Computed values

Q: What does DFT-r2SCAN give for F_i point defect near the interface of a-HfO₂ on a-In₃GaZn₂O₈ (0.6 Å from interface 2 in a-HfO₂, bonded to 1 Hf for q = +1 and to 2 Hf for q = -1) (remark: one site in one model; a metastable level in HSE06; includes a wider rearrangement of the stack; not converged with the cell's size; the same calculation in HSE06 missed its lab check)?
A: The transition level above valence band of amorphous In3GaZn2O8 (0/-1) is 0.40 eV.